Simulation summary

With r2SCAN, we obtain for GaNi12Cr3 in P4/mmm a stiffness coefficient c11 of 265 GPa, a stiffness coefficient c12 of 159 GPa, a stiffness coefficient c13 of 163 GPa, a stiffness coefficient c33 of 264 GPa, a stiffness coefficient c44 of 141 GPa and a stiffness coefficient c66 of 143 GPa.

With r2SCAN, we obtain for B6P in R-3m a stiffness coefficient c11 of 494 GPa, a stiffness coefficient c12 of 86.6 GPa, a stiffness coefficient c13 of 70.2 GPa, a stiffness coefficient c33 of 427 GPa, a stiffness coefficient c44 of 209 GPa and a stiffness coefficient c14 of -7.9 GPa. When it is measured, the C33 is 360 GPa.

Calculations on Al3Pd12Sb in P4/mmm with r2SCAN yield a stiffness coefficient c11 of 214 GPa, a stiffness coefficient c12 of 159 GPa, a stiffness coefficient c13 of 158 GPa, a stiffness coefficient c33 of 214 GPa, a stiffness coefficient c44 of 81.5 GPa and a stiffness coefficient c66 of 81.5 GPa.

With r2SCAN, we obtain for Au3AgSr2Ge4 in P-4m2 a stiffness coefficient c11 of 111 GPa, a stiffness coefficient c12 of 46.5 GPa, a stiffness coefficient c13 of 69.4 GPa, a stiffness coefficient c33 of 118 GPa, a stiffness coefficient c44 of 22.2 GPa and a stiffness coefficient c66 of 24.5 GPa.

With r2SCAN, we obtain for PdRh2B2 in Cc a stiffness coefficient c44 of 98.7 GPa, a stiffness coefficient c55 of 102 GPa, a stiffness coefficient c66 of 39.6 GPa, a stiffness coefficient c15 of 7.8 GPa, a stiffness coefficient c25 of -8.3 GPa and a stiffness coefficient c35 of -6.6 GPa.

Calculations on AgTiZr in P4/nmm with r2SCAN yield a stiffness coefficient c11 of 144 GPa, a stiffness coefficient c12 of 100 GPa, a stiffness coefficient c13 of 83.8 GPa, a stiffness coefficient c33 of 167 GPa, a stiffness coefficient c44 of 48.0 GPa and a stiffness coefficient c66 of 62.6 GPa.

Calculations on Mg9CaSr2 in R-3m with r2SCAN yield a stiffness coefficient c11 of 52.6 GPa, a stiffness coefficient c12 of 19.7 GPa, a stiffness coefficient c13 of 15.9 GPa, a stiffness coefficient c33 of 61.3 GPa, a stiffness coefficient c44 of 17.8 GPa and a stiffness coefficient c14 of 1.7 GPa.

With r2SCAN, we obtain for Al2Sr2Ge3 in C2/m a stiffness coefficient c11 of 101 GPa, a stiffness coefficient c12 of 22.5 GPa, a stiffness coefficient c13 of 27.2 GPa, a stiffness coefficient c22 of 91.9 GPa, a stiffness coefficient c23 of 37.8 GPa and a stiffness coefficient c33 of 96.5 GPa.